DFT results

- molybdenum substituted for aluminum at the (101)[010] symmetrical tilt grain boundary in theta-CuAl₂, replacing Al at the most open boundary site, coverage of one solute atom per 0.92 nm²: r²SCAN (remark: not checked against measurements; a lower structure of the clean boundary exists) bulk-to-segregation-site energy difference for the solute, substitutional in bulk CuAl₂ as reference (negative = exothermic segregation) 0.20 eV